{"compound": "K₂NaAlBi₂", "space_group": "#72", "method": "r2SCAN+rVV10 shifted to the HSE06 gap", "long-wavelength refractive index": 3.01, "ε∞": 9.08, "refractive index n (λ = 589 nm)": 3.71, "static electronic birefringence": 0.224, "birefringence at 589 nm": 0.408, "photon energy hν at the 1 per micron onset of direct absorption [eV]": 1.20}